DFT results

With hybrid DFT (HSE06), we obtain for B on Ge's site next to interstitial H in diamond-cubic Ge [Fd-3m] (at the measured lattice, charge 0, C3v symmetry, local vibrational mode: the 2nd highest of 4, 2-fold degenerate) a harmonic vibrational frequency (64-site supercell, single k-point) of 611 cm⁻¹.

With r²SCAN+rVV10, we obtain for one Nb atom on free-standing pristine monolayer GaSe (at the transition state for passing through) (remark: the top is a crossing of two electronic states; the highest hop lies on one face, not in the crossing) an energy cost of deforming the sheet of 0.28 eV.

Calculations on hydrolytic Si–N scission mediated by aqueous H3PO4 in a Si(NH2)3-NH2 cluster representing silicon nitride (1 M etchant, 3 more waters treated explicitly, associative channel) with PBE0-D3(BJ)/SMD//B3LYP-D4 (remark: this method missed its lab check; in ωB97M-V/SMD it lies below a neighboring minimum, so is no barrier from that side) yield a Gibbs free energy change at 25 °C from the separated reactants to the third transition state (2 H transfers) of -29.1 kJ/mol.

With ωB97M-V//PBE0-D3(BJ), we obtain for the gas-phase reaction NbBr2 → NbBr + Br (remark: not checked against measurements) a reaction enthalpy for bond cleavage at 298 K of 412.2 kJ/mol, a G(products) − G(reactants) at 298 K and 1 bar of 377 kJ/mol, a G(products) − G(reactants) at 500 K and 1 bar of 352 kJ/mol and a G(products) − G(reactants) at 700 K and 1 bar of 327 kJ/mol.

Calculations on the aqueous cleavage of the Si-N bond of Si(SiH3)(NH2)2-NHSiH3 (a cluster model of silicon-rich nitride) by HF (1 M etchant, 3 more waters treated explicitly, associative channel) with ωB97M-V/SMD//B3LYP-D4 (remark: this method missed its lab check; the change with temperature is unreliable; probably overstates the barrier, as another protonated group would leave first; ωB97M-V's Si-N barriers are far below those from measured etch rates) yield a Δ‡G at 80 °C (greatest increase from the reactants or any preceding local minimum) of 73.9 kJ/mol and a log10 of the Eyring rate constant per bond (s⁻¹) at 80 °C and 1 M etchant of 1.9.

Calculations on the gas-phase reaction AlH2(iPr-amd) → AlH2(CH3) + CH3CH(CH3)NC(CH3)NCHCH3 (iPr-amd: N,N'-diisopropylacetamidinate) with transition-state theory on ωB97M-V//PBE0-D3(BJ) with Lindemann falloff (remark: this method missed its lab check on main-group rates; the saddle lies below the separated products; a bond opens before this saddle, over an unknown barrier) yield a log10 of the upper limit to the rate constant in s⁻¹ at 300 °C in 100 Pa of N2 of -8.0.

With HSE06 on r²SCAN geometries, we obtain for an O atom (neighbours Zn at 1.91 Å (which has 3 O), Zn at 1.93 Å (4 O), Zn at 2.07 Å (4 O), In at 2.24 Å (5 O); 2.7 Å from the defect) at an O vacancy (charge +1; the missing O was bonded to 2 In, 1 Ga and 1 Zn; nearest metals Ga at 1.9 Å, Zn at 2.0 Å, In at 2.2 Å, In at 2.3 Å and Ga at 3.7 Å) in a-InGaZnO4 model prepared by cooling at 270 K/ps (remark: not checked against measurements; a learned potential made the glass; it may ionize in a larger cell; this form is never the stable one in HSE06) a ¹⁷O isotropic hfcc of -75.9 MHz, an oxygen-17 principal hyperfine parameter A of smallest magnitude of -70.4 MHz, a ¹⁷O hyperfine coupling A_yy (intermediate-magnitude principal value) of -71.0 MHz and a ¹⁷O HFC tensor principal value of greatest magnitude of -86.2 MHz.

Calculations on monoclinic P21/c HfO2 co-doped with Si (3.12%) and Ti (3.12%) on the cation sublattice (cell and ions relaxed to zero stress, single Hf30SiTiO64 SQS cell) with DFT (r2SCAN) yield a tr(ε^S)/3 (static, relative) of 18.2, a smallest principal value of ε_r^S (static) of 15.0, an intermediate principal clamped static permittivity ε^S of 18.5 and a maximum principal value of the clamped static dielectric tensor (constant strain) of 21.1.

Calculations on polar orthorhombic (space group No. 29) ZrO2 with Ge on 3.12% of cation sites and uncompensated V_O on 3.12% of the O sublattice (cell and ions relaxed to zero stress, single Zr31GeO62 SQS cell) with hybrid DFT (HSE06) (remark: not checked against measurements) yield a B_VRH of 192 GPa and a Hill average of the shear modulus, μ_H of 99 GPa.

Calculations on dissociation of adsorbed CH3CHCH3 into CH3CCH3* and H* on Al-terminated Al3Ti(110) with rev-vdW-DF2 yield a C-H bond length in the transition state (breaking bond) of 1.89 Å, a modulus of the imaginary harmonic frequency of the transition structure on a rigid slab of 581 cm⁻¹, a net charge on the adsorbate at the saddle point (Bader partitioning) of -1.61 e and a ZPE correction to E_a,fwd of -0.20 eV.

With transition-state theory on PBE0-D3(BJ), we obtain for the gas-phase reaction SnF4 + H2S → SnF3(SH) + HF (remark: not checked against measurements; the barrier from the reactants' complex may be much higher) a log10 of the pseudo-first-order rate coefficient (s⁻¹) at 200 °C under 100 Pa of the co-reactant of 3.1, a log10 of the pseudo-first-order rate coefficient (s⁻¹) at 300 °C under 100 Pa of the co-reactant of 3.1 and a log10 of the pseudo-first-order rate coefficient (s⁻¹) at 400 °C under 100 Pa of the co-reactant of 3.1.

Calculations on a regular Al-Sn bond near the interface of amorphous Al2O3 on SnO(001) (0.7 Å into the SnO from interface 1, total charge 0, reaction: Al-Sn + H2O → Al-OH + H-Sn) with HISS (remark: one path at one site in one model; an end point may not be fully relaxed; not checked against measurements) yield a reverse reaction barrier of 1.62 eV.

With r²SCAN+rVV10, we obtain for the reaction O-H* + SiH3Me → O-SiH2Me* + H2 (SiH3Me = methylsilane) on amorphous SiO2 film surface with an areal OH density of 4.1/nm² (1.45 nm² surface unit cell) (remark: this method missed its lab check on barriers; one patch of a glass that a learned potential made; the slab has a lower form) a barrier height measured from the adsorbed state of 1.49 eV and a transition-state energy relative to the separated reactants of 1.01 eV.

With r²SCAN+rVV10, we obtain for SiMe3(NMe2) adsorbed on Si(100)-(2×1), with one NH2 and one H on each dimer, and every NH2 on the same side of the row (molecularly adsorbed at 0.85 per nm²) a net Bader charge of the adsorbate of 0.00 e and an adsorption-induced change in vacuum level, ΔE_vac of -0.05 eV.

With ωB97M-V//ωB97X-D3(BJ), we obtain for gaseous LaI2 (name: lanthanum diiodide) (remark: not checked against measurements; probably a little low, as the bonds to iodine come out too short) a VEA of 1.30 eV and a vertical detachment energy (VDE) of the anion of 1.65 eV.

With PW6B95-D3(BJ)//ωB97X-D3(BJ), we obtain for an intermediate of the gas-phase ligand exchange Ir(acac)(CO)2 + SiH3N(CH3)2 → Ir(N(CH3)2)(CO)2 + SiH3OC(CH3)(CHC(CH3)(O)) (singlet, with both the old and the new bonds; acac: acetylacetonate) (remark: not checked against measurements) a ΔH(298 K) relative to separated reactants of 7.8 kJ/mol.

Calculations on a RuAl(001)/KNbO3(001)/RuAl(001) capacitor (P4mm film, Ru-terminated electrodes) under short-circuit boundary conditions (17 cation planes thick, ending in KO, CsCl-type RuAl strained to fit the film, abrupt single-domain model, at the interface that the polarization points away from) with r²SCAN+rVV10 (remark: not checked against measurements; the electrode is strained by up to 5.8%) yield a distance along the interface normal from the film's last cations to the 1st electrode layer of 2.47 Å, an interface-plane rumpling on the electrode side of 0.44 Å, a net charge of the nearer electrode half by Bader partitioning, normalised to interface area of 1.89 e/nm², a mean O Bader charge (outermost O sites of the film) of -1.10 e and a max. height of film O above the film's terminating cation layer of 0.35 Å.

With r²SCAN+rVV10 on rescaled rev-vdW-DF2 geometries, we obtain for surface-bound atomic carbon on rhodium (110) (1.6 C/nm², most stable site) (remark: the same calculation in rev-vdW-DF2 missed its lab check on pure metals) an adsorption energy of carbon with respect to gaseous CH4 less 2 H2 (negative values are exothermic) of 1.22 eV.

Calculations on F adatom on free-standing monolayer 2H-MoTe2 with r²SCAN+rVV10 (remark: not checked against measurements) yield a binding energy of the free neutral atom to the sheet (positive if bound) of 2.24 eV.

Calculations on a polycrystalline L12 Al3Sc interconnect line with a 1 nm nonconducting liner (aspect ratio 2, 295 K, diffuse walls, grain length = line width) with r²SCAN + a Boltzmann-Landauer line model (remark: not checked against measurements; some of the line model's inputs missed their lab checks; the comparison may favor copper; the grain boundaries' resistance may depend on the cell) yield a resistance normalized to a Cu line with a 1 nm liner at 10 nm trench width of 4.22, a resistance normalized to a Cu line with a 1 nm liner at 20 nm trench width of 4.08 and a resistance normalized to a Cu line with a 1 nm liner at 50 nm trench width of 3.95.

Calculations on TaH3Cp2 adsorbed on Si-terminated TaSi2(10-12) with optB88-vdW//rev-vdW-DF2 (remark: the same calculation in rev-vdW-DF2 missed its lab check on binding energies) yield a free energy of adsorption with harmonic vibrational contributions at 200 °C and 10 Pa of -0.05 eV, a free energy of adsorption with harmonic vibrational contributions at 300 °C and 10 Pa of 0.23 eV and a free energy of adsorption with harmonic vibrational contributions at 400 °C and 10 Pa of 0.51 eV.

With PBE0-D3(BJ)//ωB97X-D3(BJ), we obtain for the fragmentation of gaseous Ru(CO)4(PF3) into Ru(CO)4 and PF3⁻ upon electron capture (remark: not checked against measurements) a thermochemical threshold at 0 K of 1.71 eV.

With DD-RSH-CAM, we obtain for hydrogen at an interstitial site in α-stannous oxide (remark: this charge state isn't settled) a shortest H–Sn separation, defect charge +1 of 1.69 Å.

Calculations on the S + Ru system (two neutral atoms in free space) (most stable electronic state found, E = 0 for the dissociated atoms) with scalar-relativistic r²SCAN (remark: not checked against measurements) yield a V(r = 1.2 Å) of 36.65 eV, a V(r = 1.3 Å) of 21.18 eV, a V(r = 1.4 Å) of 11.37 eV, a V(r = 1.5 Å) of 5.209 eV, a V(r = 1.6 Å) of 1.297 eV and a V(r = 1.8 Å) of -3.038 eV.

Calculations on one gallium atom on free-standing graphene with a six-atom hole (one ring) whose 6 rim atoms are replaced by nitrogen with rev-vdW-DF2 on r²SCAN+rVV10 geometries (remark: the same calculation in r2SCAN+rVV10 missed its lab check) yield an E_ads at the most favorable site, referenced to the isolated atom, positive for binding of 3.74 eV, an energy at the top of the pass-through barrier, relative to the atom far from the sheet of -3.68 eV, an energy at the global minimum site vs. adatom on the pristine sheet of -2.72 eV and an energy of the penetration transition state referenced to the adatom on the pristine sheet of -2.67 eV.

Calculations on non-defect In-O bond near the interface of a-InGaZn4O7 covered by a-HfO2 (0.7 Å into the amorphous InGaZn4O7 from interface 2, total charge 0, reaction: among the atoms of In-O + HF, a step that breaks Ga-F, Zn-O, Zn-O, Zn-O, O-Hf, Hf-O, Hf-O and O-H and forms Zn-F, Zn-O, Zn-O, O-Hf, O-Hf, Hf-O, Hf-O and O-H) with HSE06 + transition-state theory with a kT/h prefactor (remark: one path at one site in one model; a more direct path may be much lower; an end point may not be fully relaxed; may include a change elsewhere in the stack; more than one step, with one saddle converged; not checked against measurements) yield a log10 k_f (k_f in s⁻¹, ZPE-corrected) at 125 °C of 0.4, a log10 k_f (k_f in s⁻¹, ZPE-corrected) at 400 °C of 5.7, a zero-point-corrected log10 of the reverse reaction rate in s⁻¹ at 125 °C of 2.2 and a zero-point-corrected log10 of the reverse reaction rate in s⁻¹ at 400 °C of 6.8.

Calculations on the elementary step *PH3 → *PH2 + *H on the Ni/Si-terminated (010) facet of NiSi in the cell setting with b < a < c with RPBE//rev-vdW-DF2 (remark: not checked against measurements) yield a Δ_rE for separately adsorbed species of -0.60 eV.

With HSE06 on r²SCAN+rVV10 geometries, we obtain for vacancy-compensated Mg-doped Pca2₁ HfO2, Mg on 3.12% of cation sites and vacancies on 1.56% of O sites ((001) thin film, -2% epitaxial strain, one Hf31MgO63 SQS supercell, lowest unconstrained path found for ferroelectric switching of 32 f.u.) a calculated energy gap (at the transition state) of 5.62 eV.

With DFT (r2SCAN), we obtain for Al at the Σ17 (530)[001] STGB in bcc Mo (1 solute atom per 0.87 nm²) (remark: this method missed its lab check) a min E_seg vs. substitutional solute in bulk Mo (E_seg < 0: segregation favored) of -0.16 eV.

Calculations on dissociation of cyclo[CH2CH2CH2CH2CH]* into cyclo[CH2CH2CH2CHCH]* and H* on the Al-terminated (001) slab of θ-CuAl2 with RPBE//rev-vdW-DF2 (remark: not checked against measurements) yield a Δ_rE for separately adsorbed species of 0.31 eV.

With DFT (r2SCAN), we obtain for the 10 non-hydroxyl O atoms (those within 4 Å of the defect) at interstitial H (charge +1; as a hydroxyl; nearest metals Zn at 2.4 Å, Ga at 2.5 Å, Zn at 2.6 Å, Zn at 2.8 Å and Zn at 2.9 Å) in amorphous phase of In-Ga-Zn-O with 1:3:6 cation stoichiometry (remark: not checked against measurements; a learned potential made the glass; without the cell's charged background, about 0.2 eV higher per unit of positive charge) a mean initial-state ΔE_B(O 1s) relative to the same atoms with no defect of 0.16 eV.

With B2GP-PLYP-D3(BJ)//ωB97X-D3(BJ), we obtain for the dissociative attachment process e + CI3 → I⁻ + CI2 in the gas phase (remark: not checked against measurements) a thermochemical threshold at 0 K of -0.92 eV.